Calculated properties

- Zn2SeMoO7 [P21, monoclinic], substitutional N on the O site (N_O) (site 6 of 7), 1 in every 28 substituted: RS-DDH (remark: doubtful) computed widest gap in the density of states around EF 3.417 eV
- Hf3TaMn4 [P4/mmm, tetragonal]: PBEsol+DMFT largest lasting magnetic moment of any d shell in the paramagnetic regime 0.795 μB, max. d-shell μ_inst 2.065 μB
- KGdS2 [R-3m, rhombohedral], substitutional N on the S site (N_S), doped with 3.85% nitrogen: DFT-PBEsol unit cell dimension a 4.018 Å, c lattice constant 21.75 Å, relative change in volume per atom -0.964 %
- Ga4BP5(11-20) surface [R3m, rhombohedral], t_film = 7.4 Å: rMS-RPBEl ionization potential 5.4 eV
- CuPd6AuSn4 [P-3m1], (10-10) surface, 11.7 Å film: DFT-PBEsol DOS within ~0.2 eV of EF 0.432 states/eV per atom
- Cd3InGaO6 [R3m, rhombohedral], substitutional N on the O site (N_O) (site 5 of 6), doped with 16.7% nitrogen: TPSS total spin moment ms of the cell 1 μB
- Au4In4Sn3Sb [P1, triclinic]: DFT-PBEsol DOS within ~0.4 eV of EF 0.389 states/eV per atom
- D022 niobium trialuminide: SG4 DOS within ~0.4 eV of EF 0.172 states/eV per atom